Computed values

Within r²SCAN, a Ga atom (bonded to 5 O; 3.73 Å from the defect) at an O vacancy (charge 0; the missing O was bonded to 1 Ga and 3 Zn; nearest metals Zn at 1.7 Å, Ga at 1.8 Å, Zn at 2.2 Å, Zn at 3.3 Å and Zn at 3.5 Å) in InGaZnO4 (amorphous, low density, 5.53 g/cm³) (remark: not checked against measurements; a learned potential made the glass; with the core hole its sign may differ) is found to have an initial-state chemical shift of the Ga 1s binding energy from its mean in the defect-free film of -0.46 eV and an initial-state contribution to the Ga 1s binding energy shift, referenced to the same atom with no defect present of -0.11 eV.